First-principles data

Crystal	Case	Functional	Remark	Result
bare β-Si3N4(10-10)	C atom (bonded to 2 H, C and S) of intact adsorbed EtSH, coverage 0.76 per nm²	r²SCAN ΔSCF on r²SCAN+rVV10 geometries	its lab check passed, but had no case like this; less sure, as electrons probably drifted into a level that the hole pulls down	C 1s core-level binding energy (CLBE, from the surface's pre-adsorption vacuum level, aligned to one measured peak) 292.16 eV
clean, distorted cubic TaN(100) surface	C atom (bonded to O and W, and to 2 Ta of the surface; one of 2 alike) of intact adsorbed W(CO)6, areal coverage of 0.65 per square nanometer	RPBE ΔSCF on r²SCAN+rVV10 geometries	its lab check passed, but had no case like this; the thin slab distorts; the surface is metastable, as it has a lower form; a lower magnetic state wasn't used; the slab is probably too thin, so it may be 0.4 eV off	C 1s core-level binding energy relative to EF (calibrated against one experimental peak) 284.45 eV
pristine tantalum (110) substrate	C atom (in C6H18HfN3; bonded to 3 H and N; C-N 1.47 Å; one of 5 alike) of the adsorbed product of the step Hf(NMe2)4 → Hf(NMe2)3* + NMe2*, areal coverage of 0.81 per square nanometer	r²SCAN ΔSCF on r²SCAN+rVV10 geometries	its lab check passed, but had no case like this; the product may have lower forms	C 1s core-level binding energy relative to EF (calibrated against one experimental peak) 285.69 eV
bare Ge(100), with buckled dimers (p(2×2))	C atom (in CH3; bonded to 3 H, and to Ge of the surface) of the adsorbed product of the step InMe3 → InMe2* + Me*, coverage 0.78 per nm²	PBEsol ΔSCF on r²SCAN+rVV10 geometries	its lab check passed, but had no case like this; the product may have lower forms	C 1s core-level binding energy (CLBE, from the surface's pre-adsorption vacuum level, aligned to one measured peak) 288.61 eV
hydroxylated α-cristobalite SiO2(101) (single silanols, 4.9 OH/nm²)	C atom (in C5H12CuNO; bonded to 2 H, N and C) of the adsorbed product of the step O-H* + Cu(dmap)2 → O-Cu(dmap)* + Hdmap (dmap = 1-dimethylamino-2-propoxo), areal coverage of 0.61 per square nanometer	PBEsol ΔSCF on r²SCAN+rVV10 geometries	its lab check passed, but had no case like this; the product may have lower forms	C 1s core-level binding energy (CLBE, from the surface's pre-adsorption vacuum level, aligned to one measured peak) 291.99 eV
bare hexagonal La2O3(0001)	C atom (bonded to 3 H and N; one of 6 alike) of intact adsorbed HfCp(NMe2)3, coverage 0.83 per nm²	PBEsol ΔSCF on r²SCAN+rVV10 geometries	its lab check passed, but had no case like this; a little less sure, as it converged slowly	C 1s core-level binding energy (CLBE, from the surface's pre-adsorption vacuum level, aligned to one measured peak) 290.05 eV
0.25 ML O(hcp)/Ru(0001)-(2×2)	C atom (bonded to 3 H and Si; one of 3 alike) of intact adsorbed SiMe3(OH), areal coverage of 0.99 per square nanometer	PBEsol ΔSCF on r²SCAN+rVV10 geometries	its lab check passed, but had no case like this; the hole is probably overscreened in this small cell	C 1s core-level binding energy relative to EF (calibrated against one experimental peak) 283.99 eV
bare Cu2O(111)	C atom (bonded to 2 H, O and C) of intact adsorbed EtOH, coverage 0.81 per nm²	HSE06 ΔSCF on r²SCAN+rVV10 geometries	its lab check passed, but had no case like this; another termination may be more stable; the surface is metastable, as it has a lower form; includes a rearrangement of the slab; less sure, as electrons probably drifted into a level that the hole pulls down	C 1s core-level binding energy (CLBE, from the surface's pre-adsorption vacuum level, aligned to one measured peak) 292.25 eV
hydrogen-free diamond(100) (2×1) symmetric-dimer surface	C atom (in CH2AlCl; bonded to 2 H and Al, and to C of the surface) of reacted AlMe2Cl (split into CH2AlCl (on C), CH3 (on C) and H (on C)), areal coverage of 0.99 per square nanometer	r²SCAN ΔSCF on r²SCAN+rVV10 geometries	its lab check passed, but had no case like this; other products may be lower	C 1s core-level binding energy (CLBE, from the surface's pre-adsorption vacuum level, aligned to one measured peak) 289.31 eV; XPS chemical shift of C 1s from the substrate component -1.64 eV; initial-state term of ΔEB(C 1s) relative to the substrate line -2.03 eV; final-state term of ΔEB(C 1s) relative to the substrate peak 0.39 eV
hydroxylated α-Al2O3(0001) surface with 15.3 bridging OH groups per nm²	C atom (in a molecule with no bond to the surface; bonded to 3 H and C; one of 4 alike) of intact adsorbed Si(OEt)4, areal coverage of 0.73 per square nanometer	r²SCAN ΔSCF on r²SCAN+rVV10 geometries	its lab check passed, but had no case like this	C 1s core-level binding energy (CLBE, from the surface's pre-adsorption vacuum level, aligned to one measured peak) 289.62 eV
clean m-HfO2(001)	C atom (bonded to 2 C and O) of intact adsorbed hexafluoroacetylacetone (enol), areal coverage of 0.95 per square nanometer	HSE06 ΔSCF on r²SCAN+rVV10 geometries	its lab check passed, but had no case like this; the surface is metastable, as it has a lower form; at best metastable, as a reacted form is lower; a bond of the surface opens	C 1s core-level binding energy (CLBE, from the surface's pre-adsorption vacuum level, aligned to one measured peak) 292.69 eV
clean m-ZrO2(-111)	C atom (in C3H5O2; bonded to 2 H and 2 C) of reacted EtCOOH (split into C3H5O2 (on Zr) and H (on O)), areal coverage of 0.75 per square nanometer	HSE06 ΔSCF on r²SCAN+rVV10 geometries	its lab check passed, but had no case like this; other products may be lower	C 1s core-level binding energy (CLBE, from the surface's pre-adsorption vacuum level, aligned to one measured peak) 290.41 eV
Si(100)-(2×1), with one F on each dimer atom	C atom (bonded to 3 H and N; C-N 1.45 Å; one of 6 alike) of intact adsorbed Sn(NMe2)4, coverage 0.85 per nm²	PBEsol ΔSCF on r²SCAN+rVV10 geometries	its lab check passed, but had no case like this; at best metastable, as a reacted form is lower	C 1s core-level binding energy (CLBE, from the surface's pre-adsorption vacuum level, aligned to one measured peak) 291.83 eV
clean (010)-oriented NiSi surface (Pnma convention, b shorter than a and c)	C atom (bonded to 3 H and Si; one of 6 alike) of intact adsorbed SiMe3(NHSiMe3), areal coverage of 0.44 per square nanometer	RPBE ΔSCF on r²SCAN+rVV10 geometries	its lab check passed, but had no case like this; the thin slab distorts; the surface is metastable, as it has a lower form; at best metastable, as a reacted form is lower	C 1s core-level binding energy relative to EF (calibrated against one experimental peak) 284.11 eV
p(2×2)-O/Ir(111) (0.25 ML, fcc hollow)	C atom (bonded to H, 2 C and Ir; C-C 1.43 to 1.51 Å, C-Ir 2.18 Å; one of 4 alike) of intact adsorbed (1,3-cyclohexadiene)(methylcyclopentadienyl)iridium, areal coverage of 0.98 per square nanometer	r²SCAN ΔSCF on r²SCAN+rVV10 geometries	its lab check passed, but had no case like this; partly dissociated, with a bond stretched by over 18%; a bond of the surface opens	C 1s core-level binding energy relative to EF (calibrated against one experimental peak) 284.10 eV
bare RuAl(110)	C atom (bonded to 3 C, and to Ru of the surface) of intact adsorbed (2,4-dimethylpentadienyl)(ethylcyclopentadienyl)ruthenium, coverage 1.00 per nm²	PBEsol ΔSCF on r²SCAN+rVV10 geometries	its lab check passed, but had no case like this; partly dissociated, with a bond stretched by over 18%	C 1s core-level binding energy relative to EF (calibrated against one experimental peak) 284.80 eV
bare Al(111)	C atom (in CH3; bonded to 3 H, and to Al of the surface; one of 2 alike) of the adsorbed product of the step AlMe2* → AlMe* + Me* (earlier: AlMe3 monomer dissociates at its bond to Me), coverage 0.91 per nm²	RPBE ΔSCF on r²SCAN+rVV10 geometries	its lab check passed, but had no case like this; the product may have lower forms	C 1s core-level binding energy relative to EF (calibrated against one experimental peak) 283.16 eV
pristine molybdenum (110) substrate	C atom (bonded to 4 C; one of 2 alike) of intact adsorbed 2,2,6,6-tetramethyl-3,5-heptanedione (enol), areal coverage of 0.65 per square nanometer	r²SCAN ΔSCF on r²SCAN+rVV10 geometries	its lab check passed, but had no case like this	C 1s core-level binding energy relative to EF (calibrated against one experimental peak) 285.45 eV
pristine copper (110) substrate	C atom (in C2H6N; bonded to 3 H and N; one of 2 alike) of the adsorbed product of the step SiMe3(NMe2) → SiMe3* + NMe2*, areal coverage of 0.93 per square nanometer	PBEsol ΔSCF on r²SCAN+rVV10 geometries	its lab check passed, but had no case like this; the product may have lower forms	C 1s core-level binding energy relative to EF (calibrated against one experimental peak) 284.86 eV
pristine GaN (10-10) facet	C atom (in CH3Al; bonded to 3 H and Al) of reacted AlMe3 (split into CH3Al (on Ga and N) and 2 × CH3 (on Ga)), areal coverage of 1.01 per square nanometer	PBEsol ΔSCF on r²SCAN+rVV10 geometries	its lab check passed, but had no case like this; other products may be lower	C 1s core-level binding energy (CLBE, from the surface's pre-adsorption vacuum level, aligned to one measured peak) 289.28 eV
bare TiO2 anatase (101) surface	C atom (in C6H14N; bonded to H, N and 2 C; C-N 1.48 Å, C-C 1.53 Å) of the adsorbed product of the step SiH3* → SiH2* + H* (earlier: SiH3(NiPr2) dissociates at its bond to NiPr2), areal coverage of 0.86 per square nanometer	r²SCAN ΔSCF on r²SCAN+rVV10 geometries	its lab check passed, but had no case like this; the product may have lower forms	C 1s core-level binding energy (CLBE, from the surface's pre-adsorption vacuum level, aligned to one measured peak) 290.36 eV
pristine TiN (100) facet	C atom (in C12H29N3Ta; bonded to N and 3 C) of the adsorbed product of the step Ta(NtBu)(NEt2)3 → Ta(NtBu)(NEt2)2* + NEt2*, areal coverage of 0.86 per square nanometer	r²SCAN ΔSCF on r²SCAN+rVV10 geometries	its lab check passed, but had no case like this; the product may have lower forms; the hole is probably overscreened in this small cell	C 1s core-level binding energy relative to EF (calibrated against one experimental peak) 287.12 eV
bare Rh(111)	C atom (bonded to 3 H and C) of intact adsorbed Pt(MeCp)Me3, coverage 1.01 per nm²	PBEsol ΔSCF on r²SCAN+rVV10 geometries	its lab check passed, but had no case like this; partly dissociated, with a bond stretched by over 18%	C 1s core-level binding energy relative to EF (calibrated against one experimental peak) 283.97 eV
W(110) surface with a 1/2 ML (2×1) oxygen overlayer in threefold sites	C atom (in C2H5Zn; bonded to 2 H, C and Zn) of the adsorbed product of the step ZnEt2 → ZnEt* + Et*, areal coverage of 0.88 per square nanometer	PBEsol ΔSCF on r²SCAN+rVV10 geometries	its lab check passed, but had no case like this; the product may have lower forms	C 1s core-level binding energy relative to EF (calibrated against one experimental peak) 283.33 eV